Formula & Case & Method & Remark & Result \\
\hline
bare wurtzite ZnO(10-10) & Cl atom (in Cl3Hf; bonded to Hf, and to Zn of the surface; one of 2 alike) of the adsorbed product of the step HfCl4 → HfCl3* + Cl*, coverage 0.75 per nm² & r2SCAN+rVV10 & the product may have lower forms & d(Cl–Hf) 2.50 Å; chlorine–zinc bond distance to the surface 2.38 Å; z coordinate relative to the highest non-hydrogen atom of the slab without adsorbate 2.1 Å \\
dimerized Si(100)-(2×1) slab with one Si–OH and one Si–H bond per dimer (all Si–OH on the same side of the row) & band of the Si-O stretch of OH bonded to Si (2 modes per cell) at the reacting site before the step O-H* + HfCl4 → O-HfCl3* + HCl, 1.2 nm² cell & r2SCAN+rVV10 & not checked against measurements; this method's intensities are noisy on Si and Ge, and weak ones by twofold or more & integrated IR absorption intensity per cell, polarised along the surface normal 130 km/mol \\
IrF$_2$* dissociation to IrF* + F* at the (111) surface of iridium & - & RPBE//rev-vdW-DF2 & this method puts whole depositions too far uphill & reaction energy for separately adsorbed reactants and products -0.25 eV \\
bare Cu(111) & (cyclopentadienyl)tris(dimethylamido)hafnium adsorbed on a full inhibitor layer of hexanethiol (bound by HexSH → C6H13S* + ½ H2; 6.1 per nm²), 1.48 nm² cell & optB88-vdW//r2SCAN+rVV10 & not checked against measurements & adsorption energy of the intact molecule, negative when bound -0.66 eV \\
clean tungsten (110) surface & reaction HfCp2Me2 → C12H15Hf* + H* (by C-H scission; HfCp2Me2 = bis(cyclopentadienyl)dimethylhafnium), 1.13 nm² cell, gas at 10 Pa & transition-state theory on rev-vdW-DF2//r2SCAN+rVV10 & this method missed its lab check on sticking probabilities; a higher saddle may lie on the way; a lower path may exist; the adsorbed molecule has a nearly broken bond; with estimated vibrations & activation energy of the reaction from the adsorbed state, from the local Arrhenius slope at 250 °C 2.48 eV; log10 of the rate constant from the adsorbed state in s⁻¹ at 250 °C -10.5 \\
wurtzite AlN with 16.7% Sc on the cation sublattice, the Sc atoms occupying only every other basal plane & stress-free, Al40Sc8N48 cell & DFT-LDA & the same calculation in r2SCAN+rVV10 missed its lab check & square of the thickness-mode electromechanical coupling factor k$_t$ 12.5 % \\
gas-phase dissociative electron attachment e⁻ + GeH2(NHMe2) → GeH(NHMe2) + H⁻ & - & CCSD(T)//ωB97X-D3(BJ) & not checked against measurements & thermochemical onset at 0 K 2.33 eV \\
aqueous acid attack by H$_3$O⁺ on cluster-modeled low-k organosilicate (Si(OSiH$_3$)$_2$(OH)-CH$_3$) with hydrolytic Si-C bond rupture & 3 further explicit waters, etchant at 1 mol/L, dissociative path & r2SCAN-D4/SMD//B3LYP-D4 & this method missed its lab check; no saddle was found, so a constrained structure stands in for it; in ωB97M-V/SMD it lies below a neighboring minimum, so is no barrier from that side; probably too high, as the hydronium must stay beside the bond & Gibbs energy of the third transition state relative to the separated reactants (Si-O forms, Si-C breaks and H transfer, 25 °C) 173.5 kJ/mol \\